Computed values

wurtzite-type GaN with iron substituted on 4.17% of the cation sites (stress-free, one quasi-random Ga46Fe2N48 cell, single domain) was studied in DFT-r2SCAN (remark: not checked against measurements), where its stiffness coefficient C11 equals 356 GPa, its stiffness coefficient C12 equals 133 GPa, its stiffness coefficient C13 equals 97 GPa, its stiffness coefficient C33 equals 391 GPa and its stiffness coefficient C44 equals 95 GPa.

polar o-HfO₂ co-doped on the cation sublattice with Al (9.38%) and V (9.38%) (stress-free, one quasi-random Hf26Al3V3O64 cell, single domain, axis 1 the long one and 3 along the polarization as counted from fluorite) was studied in DFT-PBEsol (remark: not checked against measurements), where its stiffness coefficient C11 equals 249 GPa, its stiffness coefficient C22 equals 334 GPa, its stiffness coefficient C33 equals 334 GPa, its stiffness coefficient C23 equals 123 GPa, its stiffness coefficient C13 equals 76 GPa and its stiffness coefficient C12 equals 97 GPa.